Calculated properties

With MACE-MPA-0 (machine-learned potential), we obtain for In₄AlP₄As (I-4m2, no. 119) a modulus of rigidity (Hill average) of 29.32 GPa, a Hill-averaged Young's modulus of 77.15 GPa, a second-order elastic constant C11 of 118.8 GPa, a second-order elastic constant C12 of 32.43 GPa, a second-order elastic constant C13 of 58.03 GPa and a second-order elastic constant C33 of 93.11 GPa. With r2SCAN, we obtain for La₃Ru₂NiSn₃ (P-62m, no. 189) a density of states within about 0.2 eV of the Fermi energy of 0.602 states/eV per atom. Calculations on MnTiMoCo (P4mm, no. 99) with PET-OMat-S (machine-learned potential) yield a volume per atom of 14 A^3/atom. Calculations on Hf₂CAs (P6₃/mmc, no. 194) (ε_biax = +2% in the (0001) plane, all other strains zero) with v2-sregTM yield a density of states within about 0.2 eV of the Fermi energy of 0.442 states/eV per atom. With r2SCAN+rVV10, we obtain for CaSnCl4 (C2/m) a unit-cell edge length a of 13.43 Å, a unit cell dimension b of 4.131 Å, a c lattice constant of 7.264 Å, a volumetric mass density of 2.923 g/cc, a mean distance to the closest neighbouring atom of 2.761 Å and a β (conventional cell) of 122.1 deg. With MACE-MPA-0 (machine-learned potential), we obtain for Y4Ti3O12 (R-3) a bulk modulus B of 175 GPa. Calculations on PtV₂Ge₄ (R-3m, no. 166) with HISS (remark: doubtful) yield a volume per atom of 18 A^3/atom. Calculations on Hf₃Nb₃Pt₂ (Pmm2, no. 25) (uniaxial [010] strain of -4.5%) with r2SCAN yield a unit-cell edge length a of 5.270 Å, a unit cell dimension b of 5.091 Å, a c lattice constant of 5.310 Å, a volumetric mass density of 14.04 g/cc, a mean distance to the closest neighbouring atom of 2.665 Å and a shortest Nb–neighbor distance in the first coordination shell of 2.625 Å.